- interstitial carbon near the interface between amorphous HfO₂ and the underlying amorphous InGaZn₄O₇, 1.1 Å into the amorphous InGaZn4O7 from interface 2, bonded to 3 O at charge +4, bonded to 1 In + 2 O at charge 0: DFT-HSE06 (remark: one site in one model; a metastable level; the glass itself may hold the carrier; includes a wider rearrangement of the stack; the defect moves or rebonds away from this site; not converged with the cell's size; this method missed its lab check; includes rebonding) E − E_V of amorphous InGaZn₄O₇ for the vertical 0 → +1 transition 0.58 eV, reorganisation energy released in charge state +1 after vertical charge transition from 0 1.44 eV, ΔQ = (Σ m_i ΔR_i²)^½ between charge states +1 and 0 24.6 amu^½ Å